First-principles data

Eu2H3Cl [P-3m1] by PET-OMat-S (machine-learned potential) => volume per atom 16 Å³ per atom